Computed values

With TPSS, we obtain for Y2TeSe in R-3m an electronic density of states near the Fermi level (within about 0.4 eV) of 0.422 states/eV per atom.

With GGA-PBEsol, we obtain for PdNi4 in R-3m an a-axis length of 2.545 angstrom, a c of 30.48 angstrom, a mass density of 9.942 g/cm³, a mean NN distance of 2.454 angstrom and a shortest nearest-neighbor distance of 2.431 angstrom.